Cu2NiMnO6 (R3) was studied in r²SCAN+U, where its E_hull (compound itself excluded from the hull) equals 35 meV/atom.
TiOF2 (Pm) was studied in r2SCAN, where its E_hull (compound itself excluded from the hull) equals 34 meV/atom.
Li5NdB16O28 (P1) was studied in r2SCAN, where its E_hull (compound itself excluded from the hull) equals 38 meV/atom.
CsCo2NbSe6 (C2) was studied in r2SCAN, where its E_hull (compound itself excluded from the hull) equals 27 meV/atom.